Simulation summary

compound, space group, method, remark, mixing energy relative to ScAl₃ and ZrAl₃ in the Pm-3m structure [meV per atom]
ZrScAl6, Fm-3m, rVV10, doubtful: it includes the strain energy of another functional's geometry, -8.667